crystal  symmetry  system  theory  remark  result
RhCl2 adsorbed on Si-precovered Rh(111) with 15.9 Si atoms per nm²  -  surface cell area 1.01 nm²  rev-vdW-DF2  a bond is so stretched that an adsorbate may be little more than its pieces  total net Bader charge summed over the adsorbate atoms -1.84 e; adsorbate-induced work function change 0.67 eV; harmonic ν_max of the adsorbate 355 cm⁻¹
TiCl4 adsorption on clean P4_2/mnm GeO2(110)  -  intact molecule, surface coverage 0.93 nm^-2  rev-vdW-DF2//r2SCAN+rVV10  not checked against measurements; partly dissociated, with a bond stretched by over 18%; depends on the slab's thickness; at best metastable, as a reacted form is lower in r2SCAN+rVV10  adsorption energy E_ads (negative = exothermic) -1.06 eV
nickel bromide (NiBr2)  R-3m, No. 166  -  r2SCAN+rVV10//rev-vdW-DF2  not checked against measurements; open d shells are described poorly without a U  ΔfH at T = 298 K, harmonic, referenced to Ni(s) + Br2(g) at p(Br2) = 1 bar -0.912 eV atom⁻¹
WOCl4···CH3 pre-reaction complex for gas-phase abstraction leading to WOCl3 + CH3Cl  -  doublet spin state  ωB97X-D3(BJ)  -  scissile W–Cl bond distance 2.29 Å; tungsten-chlorine bond order from Mayer analysis for the bond that the reaction breaks 1.10; distance between the C and Cl atoms that become bonded in the reaction 3.27 Å; C-Cl Mayer bond order (bond formed by the reaction) 0.00
H_i near the HfO2/SiO2/Si0.5Ge0.5(001) interface (Si0.5Ge0.5 strained to Si)  -  0.3 Å into the Si0.5Ge0.5 from interface 1, the upper (001) face of Si0.5Ge0.5 against SiO2, bonded to 1 Ge + 1 Si at charge +1, bonded to 1 Si at charge -1  r²SCAN  one site in one model; a metastable level in HSE06; a lower state of another sort isn't counted; the same calculation in HSE06 missed its lab check  E(+1/0) − EV, with EV of Si0.5Ge0.5 0.18 eV; E(0/-1) − EV, with EV of Si0.5Ge0.5 0.02 eV
amorphous InGaZnO_x (In/Ga/Zn molar ratio 3/1/2)  -  O atom (bonded to 3 In; to 3 In and 1 Ga without the defect; 2.21 Å from the defect) at an O vacancy (charge +2; the missing O was bonded to 4 In; nearest metals In at 2.0 Å, In at 2.3 Å, In at 2.4 Å, In at 2.4 Å and Ga at 3.3 Å)  LAK on r2SCAN geometries  such values missed their lab check; a learned potential made the glass; includes a lasting rearrangement of the glass  oxygen-17 quadrupolar coupling C_Q 4.02 MHz
F on O's site in amorphous In-Ga-Zn oxide (In:Ga:Zn = 2:3:1)  -  mean over sites, Fermi level at the conduction band minimum, against ½F2 and ½O2  HISS  a learned potential made the glass; not checked against measurements; some of its traps are shallow in r2SCAN, and may ionise in a larger cell  charged-state formation energy (q = -1) 0.50 eV
breakdown of W(CH3)3(CH) already adsorbed on tungsten (110) into W(CH3)2(CH)* and CH3*  -  -  rev-vdW-DF2  this method puts whole depositions too far uphill  energy of reaction with all species adsorbed separately -0.74 eV
lutetium-doped wurtzite GaN (16.7% of cation sites)  -  (0001) film biaxially strained by -2%, one Ga40Lu8N48 SQS, P reversal in 48 f.u., lowest path found, path unconstrained  PBEsol  not checked against measurements  energy barrier for polarization reversal 99.4 meV per formula unit
clean (111) surface of silicon in its 2×2 adatom reconstruction  -  reaction SnH4(g) → SnH3* + H* (dissociative adsorption; SnH3 goes to the Si adatom and H to the Si rest atom) at an adatom and the nearest rest atom (bare Si and bare Si), 1.54 nm² surface cell  HSE06-D3(BJ)//r2SCAN+rVV10  not checked against measurements  energy of adsorption before reaction, with negative values for bound states -0.43 eV; energy change from the separated reactants to the product, at the best site located -2.50 eV
interstitial C at the asymmetric 61.9° grain boundary (1 -5 5)/(-7 -1 1) (Σ17) in bcc Mo  -  site ranked 14 of 64 from the most stable by a learned potential, 0.71 solute atoms per nm²  r2SCAN + Landauer transport  this method missed its lab check on pure metals' clean boundaries  change in specific resistance relative to the clean grain boundary 0.042 fΩ m²; areal resistance 0.994 fΩ m²; 1 − T̄ for electrons incident from the (1 -5 5) grain (T̄ = mean transmission probability) 53.2 %; 1 − T̄ for electrons incident from the (-7 -1 1) grain (T̄ = mean transmission probability) 55.7 %; Landauer–Büttiker conductance per unit area 0.5477 ×10¹⁵ S/m²
H2O/γ-TiAl(110) (Al-terminated)  -  -  optB88-vdW//rev-vdW-DF2  the same calculation in rev-vdW-DF2 missed its lab check on binding energies  harmonic free energy of adsorption at 10 Pa and 200 °C 0.49 eV; harmonic free energy of adsorption at 10 Pa and 300 °C 0.69 eV; harmonic free energy of adsorption at 10 Pa and 400 °C 0.89 eV
reactant complex (RC) of HfI4(g) + cyclo[OSiH2OSiH2](g) → Hf(OSiH2OSiH2I)I3(g)  -  singlet; second reactant: a molecular model of a siloxane ring of two Si; surface modeled: silica  PBE0-D3(BJ)//ωB97X-D3(BJ)  not checked against measurements  relative enthalpy at 298 K (vs. separated reactants) -87.3 kJ/mol
interstitial O2 molecule in 1:3:6 amorphous In-Ga-Zn oxide (ratio In:Ga:Zn)  -  void-adjacent site where it sits as triplet O2 in charge state 0, neither O bonded to a metal, EF at the CBM, relative to O2 gas  DD-PBE0  a learned potential made the glass; not checked against measurements, and a related check on crystals missed; without dispersion; one site in one model  charged-state formation energy (q = 0) 0.12 eV; charged-state formation energy (q = -1) -0.93 eV; charged-state formation energy (q = -2) -1.95 eV
α-cristobalite SiO2(101) with 4.9 single silanols per nm²  -  surface O atom (bonded to Si, and to N of the adsorbate; 0.1 Å below the adsorbate-free surface's top heavy atom) beside reacted NH (turned into NH2 (with H from the slab, on O)), coverage 0.61 per nm²  HSE06 ΔSCF on r2SCAN+rVV10 geometries  its lab check passed, but had no case like this; other products may be lower  BE(O 1s) relative to E_vac of the surface prior to adsorption (single-line experimental calibration) 538.80 eV; O 1s binding energy shift relative to the substrate peak 0.85 eV
tetragonal (P42/nmc) phase of Hf0.5Zr0.5O2 with cation-site V on 12.5% of cation sites and anion-site N on 6.25% of anion sites  -  zero pressure, one Hf14Zr14V4O60N4 SQS  HSE06 on r2SCAN+rVV10 geometries  the same calculation in r2SCAN+rVV10 missed its lab check; the tetragonal cell is distorted, and is tetragonal only on average  energy relative to the polar orthorhombic Pca2_1 phase 7.3 meV per formula unit